Simulation summary

lanthanum oxide (La2O3) in P-3m1 (A-type structure, in shear on (11-20) along [0001], other stresses relaxed) was studied in DFT-r2SCAN (remark: the indices depend on the axes' setting, which may be turned 180° about c from the usual one), where its min. La-O distance at max. stress (neighbors defined at zero strain) equals 2.37 Å and its max. La-O interatomic distance at max. stress (zero-strain neighbor list) equals 4.06 Å.
gaseous La(OMe)3⁺ (doublet, cation of: trimethoxolanthanum) was studied in ωB97X-D3(BJ), where its distance from the La centre to the nearest ligand O atom equals 2.105 Å, its maximum centre-to-ligand La–O distance equals 2.549 Å, its minimum bond angle θ(O–La–O) equals 97 degrees and its ∠(O–La–O)_max equals 111 degrees.
Within PBE0-D3(BJ), gaseous La(dmap)3 (dmap: 1-dimethylamino-2-propoxo) is found to have a shortest La-O distance, centre to ligand of 2.244 Å, a longest lanthanum-oxygen distance from centre to ligand of 2.264 Å, a shortest La-N distance, centre to ligand of 2.701 Å, a longest lanthanum-nitrogen distance from centre to ligand of 2.832 Å, a q(La) of the central atom, IAO of 1.18 e and an atoms-in-molecules (AIM) charge of the central La atom of 2.17 e.